Formula  Space group  Case  Theory  Remark  Result
ScAl  R-3m  -  DFT (PBEsol)  -  DOS within ~0.4 eV of E_F 0.487 states/eV per atom; direction-averaged Drude plasma frequency 3.487 eV; ħω_p,ab 3.485 eV; Drude plasma energy ħω_p along the c axis 3.490 eV; direction-averaged ρλ 20.01 10⁻¹⁶ Ω m²; in-plane ρλ product 20.02 10⁻¹⁶ Ω m²
NaH2N  Fddd  C(N) defect, 1 of 8 replaced  DFT (r2SCAN)  doubtful: it relaxed to a cell whose proportions differ from the given one's by over 8%  calculated width of the largest electronic gap close to E_F 2.086 eV; calculated E_LUMO − E_HOMO 2.086 eV
B2 YIr(110) surface  Pm-3m  film 9.6 angstroms in thickness  DFT (PBEsol)  -  surface formation energy 1.57 J/m^2
ScVMnCo(110) surface  P4mm  film 4.1 angstroms in thickness  DFT (PBEsol)  doubtful  E_vac − E_F 3.65 eV
HfNbC2  P4/mmm  -  RPBE  -  calculated energy band gap 0.00 eV
t-HfO2  -  N(O) defect, 6.25% N doping, +1% biaxial strain in the (001) plane  DFT (PBE)  -  net μ_spin per cell 0.999 μ_B; maximum spin magnetic moment on a single atom 0.433 μ_B
Y4AgHg2In(11-20) surface  R-3m  film 5.2 angstroms in thickness  DFT (r2SCAN)  -  E_vac − E_F 3.52 eV
ZrSnSe4  -  two-dimensional (2D) nanosheet  DFT (PBE)  -  E_vac − E_F 5.84 eV